Simulation summary

crystal  symmetry  theory  result
CeAuIn  P6̄2m, no. 189  DFT (r2SCAN)  Ce 5d projected DOS at the Fermi level (states/eV per Ce atom) 0.60; Ce 4f projected DOS at the Fermi level (states/eV per Ce atom) 0.27; Au 5d projected DOS at the Fermi level (states/eV per Au atom) 0.045; In 5s projected DOS at the Fermi level (states/eV per In atom) 0.019; In 5p projected DOS at the Fermi level (states/eV per In atom) 0.34
Sr₃Pd₄Sb₄  Immm, no. 71  r²SCAN+rVV10  Sr 4d projected DOS at the Fermi level (states/eV per Sr atom) 0.29; Pd 4d projected DOS at the Fermi level (states/eV per Pd atom) 0.30; Sb 5s projected DOS at the Fermi level (states/eV per Sb atom) 0.034; Sb 5p projected DOS at the Fermi level (states/eV per Sb atom) 0.48
Sc₃SnTe₂  C2/m, no. 12  r²SCAN+rVV10  Sc 3d projected DOS at the Fermi level (states/eV per Sc atom) 0.64; Sn 5s projected DOS at the Fermi level (states/eV per Sn atom) 0.003; Sn 5p projected DOS at the Fermi level (states/eV per Sn atom) 0.089; Te 5s projected DOS at the Fermi level (states/eV per Te atom) 0.003; Te 5p projected DOS at the Fermi level (states/eV per Te atom) 0.052
TaVNiIr  Pmmm, no. 47  DFT (r2SCAN)  Ta 5d projected DOS at the Fermi level (states/eV per Ta atom) 0.50; V 3d projected DOS at the Fermi level (states/eV per V atom) 0.93; Ni 3d projected DOS at the Fermi level (states/eV per Ni atom) 0.33; Ir 5d projected DOS at the Fermi level (states/eV per Ir atom) 0.27
VO2Te  C2/m  r²SCAN+U  V 3d projected DOS at the Fermi level (states/eV per V atom) 0.51; O 2p projected DOS at the Fermi level (states/eV per O atom) 0.055; Te 5s projected DOS at the Fermi level (states/eV per Te atom) 0.023; Te 5p projected DOS at the Fermi level (states/eV per Te atom) 0.54
Y₄ZnSe₂S  P2/m, no. 10  DFT (r2SCAN)  Y 4d projected DOS at the Fermi level (states/eV per Y atom) 0.50; Zn 3d projected DOS at the Fermi level (states/eV per Zn atom) 0.011; Se 4p projected DOS at the Fermi level (states/eV per Se atom) 0.081; S 3p projected DOS at the Fermi level (states/eV per S atom) 0.037
Ca2Pt4Al3Si  P-4m2  DFT (r2SCAN)  Ca 3d projected DOS at the Fermi level (states/eV per Ca atom) 0.47; Pt 5d projected DOS at the Fermi level (states/eV per Pt atom) 0.22; Al 3p projected DOS at the Fermi level (states/eV per Al atom) 0.46; Si 3p projected DOS at the Fermi level (states/eV per Si atom) 0.54
Sc₄Cr₂Si₃C₃  C2/c, no. 15  DFT (r2SCAN)  Sc 3d projected DOS at the Fermi level (states/eV per Sc atom) 0.21; Cr 3d projected DOS at the Fermi level (states/eV per Cr atom) 0.66; Si 3p projected DOS at the Fermi level (states/eV per Si atom) 0.15; C 2p projected DOS at the Fermi level (states/eV per C atom) 0.13